{"formula": "CrCo7", "sg": "P-6m2, no. 187", "case": "neutral Co monovacancy (site 3 of 3), supercell of 24 atoms", "xc": "PBEsol+DMFT", "maximum long-time d-shell magnetic moment in the paramagnetic phase [Bohr magnetons]": 0.687, "largest instantaneous d-shell moment m_inst [Bohr magnetons]": 2.196}
{"formula": "In4SiCS2", "sg": "I-42m", "xc": "MS2", "remark": "doubtful: it includes the strain energy of another functional's geometry", "energy of mixing ΔE_mix (reference states: In2CS and In2SiS, both in space group P-4m2) [meV per atom]": -2.581}
{"formula": "IrB3", "sg": "P63/mmc", "xc": "r2SCAN+D3(BJ)", "average DOS within approximately ±0.4 eV of the Fermi level [states/eV per atom]": 0.383}
{"formula": "TiNi4Cu3", "sg": "Fmmm, no. 69", "case": "Ti-site vanadium, 1 out of 4", "xc": "r2SCAN+SOC", "average DOS within approximately ±0.4 eV of the Fermi level [states/eV per atom]": 0.647}
{"formula": "RuNi4Al5(100)", "sg": "C2/m, no. 12", "case": "17.8 Å slab", "xc": "HISS", "remark": "doubtful: it includes the strain energy of another functional's geometry", "surface formation energy [J/m2]": 2.06}
{"formula": "Ca2Ga3Al(010)", "sg": "Cm, no. 8", "case": "6.7 Å slab", "xc": "LDA", "remark": "doubtful: it includes the strain energy of another functional's geometry", "surface formation energy [J/m2]": 1.07}
{"formula": "cubic nickel monoxide", "case": "Ni-site In, 1 out of 16", "xc": "r2SCAN", "remark": "not the ground state; doubtful: two programs disagree under PBEsol", "average DOS within approximately ±0.4 eV of the Fermi level [states/eV per atom]": 0.218, "net μ_spin per cell [Bohr magnetons]": 29, "max. atomic spin moment m_s [Bohr magnetons]": 1.645}
{"formula": "Mg3Sc4Hf(110)", "sg": "P4/mmm, no. 123", "case": "4.5 Å slab", "xc": "r2SCAN+SOC", "remark": "doubtful: it includes the strain energy of another functional's geometry", "surface formation energy [J/m2]": 1.15}